Simulation summary

Compound & Space group & System & Functional & Remark & Result \\
\hline
NbS$_2$Cl$_2$ & C2/m, monoclinic & uniaxial strain ∥ [100]: -2.4% & PBE+D3(BJ) & doubtful & direction-averaged hole mass m$_h$ (harmonic mean) 2.186 m₀ \\
BaCaTi₂O₆ & I4mm & with the lattice vectors of BaSrTi₂O₆ & DFT-PBE & doubtful & direction-averaged hole mass m$_h$ (harmonic mean) 1.328 m₀ \\
K$_5$Cl$_3$Br$_2$ & R$\bar{3}$m, rhombohedral & +2.4% shear, axes [0001] and [11$\bar{2}$0] & DFT-PBEsol & - & direction-averaged hole mass m$_h$ (harmonic mean) 2.232 m₀; strain energy 0.789 meV/atom; tangential stress 0.328 GPa \\
TiSiC2 & P3m1 & - & DFT-PBE & doubtful & direction-averaged hole mass m$_h$ (harmonic mean) 0.702 m₀ \\